Calculated properties

| compound | case | method | remark | C_Q(¹⁷O) [MHz] |
|---|---|---|---|---|
| amorphous InGaZnO4 | O atom (bonded to 1 In, 1 Ga and 2 Zn; 3.69 Å from the defect) at an O vacancy (charge +2; the missing O was bonded to 1 Ga and 2 Zn; nearest metals Zn at 2.6 Å, Zn at 2.8 Å, Zn at 2.9 Å, Ga at 2.9 Å and Ga at 3.5 Å) | HSE06 on r2SCAN geometries | such values missed their lab check; a learned potential made the glass | 3.84 |